Calculated properties

Rb₃Tl₂AgO₂S (P4̄m2, tetragonal) | HSE06 (remark: doubtful: it includes the strain energy of another functional's geometry) | energy of mixing from Rb5AgO2S and Tl5AgO2S in the P4/mmm structure -8.475 meV/atom